Within LAK, LaScTa2O8 [C222] (remark: doubtful) is found to have a hole effective mass m_h* harmonically averaged over directions of 2.101 m_0. Within MS2, Al5PAs4 [I-4m2] is found to have a hole effective mass m_h* harmonically averaged over directions of 0.305 m_0.